- orthorhombic ZrCoZn in Cmcm, uniaxial [001] strain of +1.6%: MACE-MPA-0 (machine-learned potential) (remark: without LO-TO splitting) top optical phonon 226 cm⁻¹
- Pt2SeS in Fmmm, -2.25% uniaxial strain along [100]: rev-vdW-DF2 (remark: without LO-TO splitting) top optical phonon 386 cm⁻¹